## Bi2HgAgSr2 in P3m1, m/n superlattice, m = 2, n = 2
HSE results
average volume per atom: 31.9 Å^3/atom

## AgCuRu2Mg4 in P4/mmm, m/n superlattice, m = 3, n = 3
HSE results
average volume per atom: 15.5 Å^3/atom

## Nb6GeSb in P-4m2, m/n superlattice, m = 2, n = 2
LAK results
remark: doubtful: it includes the strain energy of another functional's geometry
E_form: -0.29 eV/atom

## CdCoLa2Mg in P4/mmm
r²SCAN results
near-Fermi-level density of states (DOS, window half-width ≈ 0.4 eV): 0.797 states/eV per atom